DFT results

Nb substituting for Hf (next to 3 C and 3 N) in Hf2ZrC2N [P3m1] (1 in 8) was studied in PBEsol, where its substitution energy equals 1.2 eV.